Simulation summary

Compound & System & Theory & Remark & Length of the shortest sulfur–oxygen bond [Å] & max. S-O bond distance [Å] & Bond distance R(S–C) [Å] & Height along the surface normal, measured from the adsorbate-free slab's topmost heavy atom [Å] \\
\hline
Ru(0001) with a quarter monolayer of atomic oxygen adsorbed at hcp hollows in a (2×2) arrangement & S atom (in CH3O3S; bonded to 3 O and C) of reacted MeSO3H (split into CH3O3S (on Ru) and H (on O)), coverage 0.99 × 10¹⁴ cm⁻² & r2SCAN+rVV10 & other products may be lower & 1.47 & 1.48 & 1.76 & 1.4 \\